Crystal	Space group	Method	Remark	Mixing energy relative to Ti5C3Si2 and Ti5B3Si2 in the R-3m structure [meV per atom]
B5 C1 Si4 Ti10	Pm	LDA	doubtful: it includes the strain energy of another functional's geometry	-0.030